Calculated properties

Task: estimate the r2SCAN+rVV10 result for the reaction Zr* + F* + Hacac(g) → Zr(acac)* + HF(g) at a top Zr atom (originally bonded to 6 F; already out on the surface, 6.4 Å from its lattice site) on fluorinated m-ZrO2(-111) with 18.0 F/nm² (rebuilt surface, 1.33 nm² simulation cell) (remark: not checked against measurements; includes a rearrangement of the surface; the surface has many rebuilt forms, and lower ones may exist; the surface is metastable, as it has a lower form).
Answer: reaction energy ΔE for taking up the ligand -0.89 eV